Computed values

r²SCAN gives BiF6NaTl2 [Fm-3m] (remark: without LO-TO splitting) a highest zone-center phonon of 480 cm⁻¹. r²SCAN predicts that AlCa3N3 [P2_1/c] (remark: without LO-TO splitting) has a highest zone-center phonon of 705 cm⁻¹. r²SCAN predicts that chalcopyrite copper aluminum diselenide [I-42d] (remark: without LO-TO splitting) has a highest zone-center phonon of 367 cm⁻¹. r²SCAN predicts that CsO3Sb [R-3] (remark: without LO-TO splitting) has a highest zone-center phonon of 656 cm⁻¹. r²SCAN gives KNaNb2O6 [R3m] (remark: without LO-TO splitting) a highest zone-center phonon of 924 cm⁻¹. r²SCAN gives Li2GeSe3 [Cmc21] (remark: without LO-TO splitting) a highest zone-center phonon of 348 cm⁻¹. r²SCAN predicts that Li2O6SbTa [P2/c] (remark: without LO-TO splitting) has a highest zone-center phonon of 830 cm⁻¹. r²SCAN predicts that K3O8TmV2 [P-3m1] (remark: without LO-TO splitting) has a highest zone-center phonon of 966 cm⁻¹.